Computed values

We ran SevenNet-l3i5 (machine-learned potential) on tetragonal AuCoBaP(1 0 0) surface (space group P4/nmm, no. 129) (3.8 Å thick) and found that its surface energy per unit area is 0.53 J m-2.
We ran BLYP on trigonal CoAgK2H6(11-20) surface (space group P-3m1, no. 164) (11.2 Å thick) and found that its CBM depth below vacuum is 1.93 eV.
We ran DFT (LDA) on P on the Te site (P_Te) in tetragonal GaHg2CuTe4 (space group I-42m, no. 121) (1/16 substitution) (remark: doubtful: it includes the strain energy of another functional's geometry) and found that its energy of substitution is 0.47 eV.
We ran DFT (LDA) on a two-dimensional structure of rhombohedral MnC2O6 (space group R-3, no. 148) (2-layer) and found that its CBM depth below vacuum is 6.52 eV.